First-principles data

r²SCAN gives La₂Fe₂Ge₂C (C2/m, #12) a stiffness matrix element C44 of 61.2 GPa, a stiffness matrix element C55 of 38.9 GPa, a stiffness matrix element C66 of 52.2 GPa, a stiffness matrix element C15 of -2.3 GPa, a stiffness matrix element C25 of 2.8 GPa and a stiffness matrix element C35 of -27.7 GPa.
r²SCAN predicts that Ca₂Nb₂O₇ (P-1, #2) has a stiffness matrix element C45 of -6.6 GPa, a stiffness matrix element C46 of -3.3 GPa and a stiffness matrix element C56 of 1.2 GPa.
r²SCAN gives Y₈PtCu₂ (C2/m, #12) a stiffness matrix element C11 of 83.3 GPa, a stiffness matrix element C12 of 36.8 GPa, a stiffness matrix element C13 of 45.0 GPa, a stiffness matrix element C22 of 92.4 GPa, a stiffness matrix element C23 of 38.3 GPa and a stiffness matrix element C33 of 88.5 GPa.
r2SCAN+U gives orthoferrite EuFeO₃ a stiffness matrix element C44 of 95.3 GPa, a stiffness matrix element C55 of 77.5 GPa and a stiffness matrix element C66 of 106 GPa.